Calculated properties

Ba6AgBi2I3 (C2/m) was studied in r²SCAN+rVV10, where its net spin moment equals 0.0 μ_B/atom. Within r²SCAN+rVV10 with HSE06 band edges, cubic PbSe(110) on a fluorite CaF<sub>2</sub>(110) substrate (remark: this method missed its lab check) is found to have a band offset CBM(PbSe) − CBM(CaF<sub>2</sub>) of -4.19 eV. The 189Os Mössbauer spectrum of hexagonal OsCs<sub>2</sub>O<sub>3</sub> (P6<sub>3</sub>/mmc) was studied in r²SCAN+rVV10, where its Os quadrupole coupling constant equals 5.54 mm/s, its principal EFG component V<sub>zz</sub> at the Os site equals 7.78 ×10²¹ V/m² and its η of the EFG at Os equals 0.00. Within r²SCAN+rVV10, LiIrCl6 (C2) is found to have a D(E<sub>F</sub>) with spin-orbit interaction of 0.16 per eV per atom. Within r2SCAN meta-GGA, the 193Ir Mössbauer spectrum of tetragonal IrCeSi<sub>3</sub> (I4mm) is found to have a quadrupole splitting (QS) at the Ir site of -1.59 mm/s, a principal EFG component V<sub>zz</sub> at the Ir site of -10.3 ×10²¹ V/m² and a η of the EFG at Ir of 0.02. Within r²SCAN + spin-orbit coupling, tetragonal GaCrTi<sub>2</sub> (P4/mmm) is found to have an orbital moment per Cr atom (M ∥ a) of -0.005 μB. Within r²SCAN + spin-orbit coupling, monoclinic PdCoTi (C2/m) is found to have a local orbital moment on Ti with [0.21 0 1] as the spin quantisation axis of -0.007 μB, a local orbital moment on Co with [0.21 0 1] as the spin quantisation axis of 0.056 μB and a local orbital moment on Pd with [0.21 0 1] as the spin quantisation axis of 0.003 μB. Within r2SCAN meta-GGA, the 189Os Mössbauer spectrum of orthorhombic OsPr<sub>3</sub>O<sub>7</sub> (Cmcm) is found to have an Os quadrupole coupling constant of 13.21 mm/s, a principal EFG component V<sub>zz</sub> at the Os site of 18.5 ×10²¹ V/m² and a η of the EFG at Os of 0.23. Within r2SCAN meta-GGA, rhombohedral OsCa<sub>3</sub>Na<sub>3</sub>O<sub>8</sub> (R-3m) is found to have an average QTAIM charge of Na of 0.87 e, an average QTAIM charge of Ca of 1.55 e, an average QTAIM charge of Os of 2.71 e and an average QTAIM charge of O of -1.25 e. Within r²SCAN+rVV10, tetragonal SnHgTl<sub>2</sub>Se<sub>4</sub> (I-42m) is found to have a η of the EFG at Tl of 0.03, a principal EFG component V<sub>zz</sub> at the Hg site of -9.86 ×10²¹ V/m², a η of the EFG at Hg of 0.00, a Hg quadrupolar coupling constant C<sub>Q</sub> (absolute value) of 92.3 MHz and a highest NQR transition frequency for Hg of 46.2 MHz. Within r2SCAN meta-GGA, the 197Au Mössbauer spectrum of orthorhombic Au<sub>2</sub>K<sub>2</sub>Rb<sub>2</sub>O (Immm) is found to have a quadrupole splitting (QS) at the Au site of -0.27 mm/s, a principal EFG component V<sub>zz</sub> at the Au site of -2.40 ×10²¹ V/m² and a η of the EFG at Au of 0.60. Si on Zr's site in ZrO2 (Pca21) was studied in r²SCAN with HSE06 band edges (remark: further charges may be stable), where its transition level ε(4+/3+) measured from the VBM equals 0.72 eV. The 193Ir Mössbauer spectrum of hexagonal PdIrMg<sub>4</sub>Si<sub>2</sub> (P-6m2) was studied in r2SCAN meta-GGA, where its quadrupole splitting (QS) at the Ir site equals 1.50 mm/s, its principal EFG component V<sub>zz</sub> at the Ir site equals 9.74 ×10²¹ V/m² and its η of the EFG at Ir equals 0.00. Within r²SCAN+rVV10 shifted to the HSE06 gap, ReCl3 (R-3m) is found to have a real part of the complex refractive index at 589 nm of 1.45. The 197Au Mössbauer spectrum of tetragonal Au<sub>4</sub>Pd<sub>4</sub>Mn (I4/mmm) was studied in r2SCAN meta-GGA, where its quadrupole splitting (QS) at the Au site equals -0.79 mm/s, its principal EFG component V<sub>zz</sub> at the Au site equals -7.29 ×10²¹ V/m² and its η of the EFG at Au equals 0.34. monoclinic Bi<sub>2</sub>NdTl<sub>3</sub>S<sub>6</sub> (C2/m) was studied in r²SCAN+rVV10 (remark: 4f levels left out), where its theoretical E<sub>g</sub> (with SOC) equals 0.89 eV and its theoretical minimum direct band gap with spin-orbit coupling equals 1.26 eV. η-carbide-type Pd<sub>2</sub>Zr<sub>4</sub>O was studied in r2SCAN meta-GGA, where its net spin moment equals 0.0 μ_B/atom. orthorhombic alpha-CuSCN (at the r²SCAN equilibrium geometry) was studied in G₀W₀@HSE06, where its theoretical VBM–CBM gap equals 4.5 eV. In experiments on CuSCN (phase not stated), the band gap is 3.6 eV. triclinic MnPbTlCl<sub>6</sub> (P1) was studied in r²SCAN+U+rVV10, where its saturation magnetization equals 0.20 T. Within r2SCAN meta-GGA, tetragonal ordered Sr<sub>2</sub>Cd<sub>0.5</sub>Zn<sub>0.5</sub> (P4/mmm) is found to have a Sr 4d partial density of states at the Fermi level per eV per Sr atom of 0.61, a Cd 4d partial density of states at the Fermi level per eV per Cd atom of 0.006 and a Zn 3d partial density of states at the Fermi level per eV per Zn atom of 0.005. Within r²SCAN + spin-orbit coupling, orthorhombic ScMnRbSe<sub>3</sub> (Cmcm) is found to have a local orbital moment on Mn with [0.03 1 0] as the spin quantisation axis of 0.021 μB and a m<sub>orb</sub>(Mn) for M ∥ [1 0 0] of 0.020 μB. Within r²SCAN+rVV10 shifted to the HSE06 gap, HgICl2 (P-1) is found to have a static refractive index n(0) of 3.36 and a real part of the complex refractive index at 589 nm of 1.32. Within r2SCAN meta-GGA, the 193Ir Mössbauer spectrum of orthorhombic PdIr<sub>2</sub>Mg<sub>3</sub>Y<sub>2</sub>La (Amm2) is found to have a quadrupole splitting (QS) at the Ir site of 3.08 mm/s, a principal EFG component V<sub>zz</sub> at the Ir site of 17.9 ×10²¹ V/m² and a η of the EFG at Ir of 0.85. Within HSE06 + spin-orbit coupling, SnI2 (C2/m) is found to have an intrinsic σ/τ at 900 K of 2e-05 ×10¹⁸ per Ω m s.